1. F_O in a-InGaZnO4 (cooling rate 270 K/ps), site: O, original first shell: 3 Zn at 1.89/1.95/2.10 Å + 1 In at 2.17 Å: DFT (r2SCAN) (remark: a learned potential made the glass; not checked against measurements; one site in one model) incorporation energy of ½F2 into the O vacancy (initial charge 0, final charge +1, Fermi energy at the CBM, negative if exothermic) -4.22 eV, incorporation energy of ½F2 into the O vacancy (initial charge +2, final charge +1, Fermi energy at the CBM, negative if exothermic) -4.43 eV